Simulation summary

Crystal & Space group & Functional & ΔE$_{f}$ [eV/atom] \\
\hline
RhZn13 & C2/m & MACE-MPA-0 (machine-learned potential) & -0.13 \\
ZrCaPI & R3m, No. 160 & RPA@r2SCAN & -1.17 \\